When a t-HfO$_{2}$ (101) slab in vacuum (P42/nmc, 6 cation layers) (indexed on a 3.6 × 3.6 × 5.2 Å cell, bare, doped with 1 Si for Hf per 45 Å² cell, dopants in the outermost cation layer) is calculated with LDA on r2SCAN+rVV10 geometries (remark: not checked against measurements; the doped film is only metastable), the solution energy with α-cristobalite consumed and monoclinic HfO$_{2}$ released is 0.685 eV per Si and the change in the vacuum level difference across the slab relative to the undoped slab (surface closer to the dopants minus surface farther away) is 0.12 eV.